Computed values

## Cu (space group Fm-3m), cleavage through a sheet of Ir on Cu sites in the (111) plane, 4.52 Ir per nm² or 1 per 4 primitive cells of the plane, neutral cell, cut between atomic planes 2.06 Å apart
PBEsol on rescaled r2SCAN geometries results
remark: not checked against measurements
relaxed work of separation (both faces together): 3.52 J/m²

## cobalt (space group No. 194), decohesion at a (0001) layer of vanadium atoms substituting for cobalt, 4.78 V per nm² or 1 per 4 primitive cells of the plane, neutral cell, cut between atomic planes 1.98 Å apart
GGA-PBEsol results
remark: not checked against measurements
relaxed work of separation (both faces together): 5.24 J/m²

## ruthenium (space group No. 194), (0001) cleavage with H occupying interstitial sites on the fracture plane, 31.58 H per nm² or 2 per primitive cell of the plane, neutral cell, cut between atomic planes 2.13 Å apart
PBEsol on rescaled r2SCAN geometries results
remark: not checked against measurements
relaxed work of separation (both faces together): 1.369 J/m²

## Rh (space group Fm-3m), cleavage on the (111) plane, cut between atomic planes 2.19 Å apart
RPBE on rescaled r2SCAN geometries results
remark: not checked against measurements
relaxed work of separation (both faces together, in the 1×1 cell): 3.65 J/m²
rigid work of separation (both faces together, unrelaxed): 3.69 J/m²
peak traction (in rigid separation, estimated at r2SCAN's peak opening): 29.8 GPa